Formula & Space group & Case & Functional & Remark & Result \\
\hline
Ag$_{2}$PF$_{6}$ & C2/c & - & r²SCAN & - & small-sphere absorption in water over the 400–700 nm range 1.3 μm²/μm³; small-sphere absorption in water over the 700–1350 nm range 22 μm²/μm³ \\
NiS(10-11)/Nb$_{2}$O$_{5}$(100) interface & - & - & r2SCAN+rVV10 & - & interface dipole potential 0.09 eV \\
Cu$_{2}$MnCr$_{3}$O$_{8}$ & R-3m & - & r²SCAN & - & Curie temperature 56 K; T$_{MF}$ 69 K; Θ$_{CW}$ 68 K; spin-wave bandwidth 28 meV; spin-wave stiffness 80 meV Å²; exchange stiffness A 2.4 pJ/m \\
orthorhombic silicon diarsenide & Pbam & - & r2SCAN with spin–orbit coupling & The undoped crystal's own electrons and holes change the coefficient by 10 μV/K or more up to 10¹⁸ per cm³ at 900 K, and the second set's often at heavier doping and lower temperature too. Those values hang on the gap, and on giving electrons and holes the same relaxation time. r2SCAN usually makes a gap too narrow. HSE06 gives these bands a gap of 1.50 eV & undoped Seebeck coefficient α at 900 K (scattering rate ∝ DOS) -21 μV/K \\
PbBi$_{6}$Te$_{10}$ & R-3m & - & r2SCAN+rVV10 & - & rms atomic displacement of lead per Cartesian direction at 0 K 0.039 angstrom; rms atomic displacement of bismuth per Cartesian direction at 0 K 0.038 angstrom; rms atomic displacement of tellurium per Cartesian direction at 0 K 0.041 angstrom \\
BaLa$_{2}$Sb$_{2}$ & P4/mbm & - & r2SCAN+rVV10 & - & V$_{zz}$ at the Ba nucleus 14.7 ×10²¹ V/m²; asymmetry parameter of the electric field gradient at Ba 0.00; absolute value of the nuclear quadrupole coupling constant of barium 83.9 MHz; highest Ba NQR frequency 41.9 MHz; V$_{zz}$ at the La nucleus 9.89 ×10²¹ V/m²; asymmetry parameter of the electric field gradient at La 0.80 \\
Mg4ZrN4 & P-1 & interstitial Zr & r2SCAN with HSE06 band edges & further charges may be stable & transition level ε(+/0) measured from the VBM 2.38 eV; transition level ε(+/0) measured down from the CBM 0.03 eV \\
TaSe4Cl6 & P-1 & - & r2SCAN+rVV10 shifted to the HSE06 gap & - & direct optical absorption onset E$_{onset}$ at 1 μm⁻¹ 1.22 eV \\
YAgO$_{2}$ & P6$_{3}$/mmc & conduction-band electrons & r2SCAN with spin–orbit coupling & - & max. power factor/τ (T = 900 K) 18 ×10¹⁰ W/(m K² s) \\
Ag2GeF7 & C2/c & - & r2SCAN shifted to the HSE06 gap & - & linear absorption coefficient (direct transitions, 589 nm) 6.8 per μm; theoretical maximum power conversion efficiency of a 0.5 μm thick solar cell from direct absorption 24.8 % \\
FePtAl$_{2}$ & Fm-3m & - & r2SCAN with spin–orbit coupling & - & orbital magnetic moment of iron with spins along c 0.038 μ_B; Fe orbital moment for magnetization along the a axis 0.022 μ_B \\
tetragonal Bi$_{2}$IrZr$_{4}$ & I4/mcm & 193Ir Mössbauer spectrum & r²SCAN & - & ΔE$_{Q}$(Ir) -0.56 mm/s; V$_{zz}$ at the Ir nucleus -3.65 ×10²¹ V/m²; asymmetry parameter of the electric field gradient at Ir 0.00 \\